| Compound | Space group | Case | Functional | Result |
|---|---|---|---|---|
| In2NAs | R3m | -3% biaxial strain in the (0001) plane, other dimensions held | DFT (r2SCAN) | lowest optical phonon at the zone centre (negative if imaginary) 47.97 cm⁻¹ |
| Al3NPSb | Cm, No. 8 | +1.5% uniaxial strain along [100] | DFT-PBEsol | volume 18.5 Å³ per atom |
| HfWTaC3 | P3m1 | - | DFT-PBEsol | formation energy -0.55 eV per atom |
| ZrAgSiAs | P4/nmm, No. 129 | - | DFT (LDA) | theoretical band gap 0.00 eV |